First-principles data

When BeCdS4Zn2 (space group I-42m) is calculated with r2SCAN+rVV10, the compression modulus is 80 GPa. When Fe2IrRu (space group Fm-3m) is calculated with DFT-r2SCAN, the atomic volume is 13.2 A^3/atom.